Compound & Case & Method & Remark & Result \\
\hline
hydrogenated a-SiCN containing 39 atom % H (Si₃₆N₂₂C₂₈H₅₄ supercell) & reaction Si-N + HCl → Si-Cl + H-N of one molecule with one Si-N bond, at one 1.77 Å bond picked for a low transition state, with the attacked Si bonded to 1 H, 1 N and 2 C, and the leaving N to 1 H and 2 Si at angles of 114° and 121° to the bond, with the molecule beside it, before it reacts & r2SCAN+rVV10 & the glass is a bond-switching model & Bader charge of the attacked Si 2.84 e; Bader charge of the leaving N -1.94 e; Bader charge of the molecule's Cl -0.38 e; Bader charge of the transferred H 0.32 e \\
hydrogenated amorphous SiC with 42 atomic percent hydrogen (simulated as Si₄₀C₄₄H₆₀) & reaction Si-H + NH3 → Si-NH2 + H2 of one molecule with one Si-H bond, at one 1.48 Å bond picked as typical, with the attacked Si bonded to 1 H, 1 C and 2 Si, and the leaving H to 1 Si, with the molecule beside it, before it reacts & r2SCAN+rVV10 & the glass is a bond-switching model & Bader charge of the attacked Si 1.10 e; Bader charge of the leaving H -0.66 e; Bader charge of the molecule's N -1.19 e; Bader charge of the transferred H 0.39 e \\
methylated silica glass (SiCOH) with three Si atoms for every two methyl groups (simulation cell Si₂₇C₁₈O₄₅H₅₄) & reaction Si-O + NH3 → Si-NH2 + H-O of one molecule with one Si-O bond, at one 1.64 Å bond picked for a low transition state, with the attacked Si bonded to 3 O and 1 C, and the leaving O to 2 Si at an angle of 130° to the bond, before the molecule comes & r2SCAN+rVV10 & the glass is a bond-switching model & Bader charge of the attacked Si 3.15 e; Bader charge of the leaving O -1.63 e \\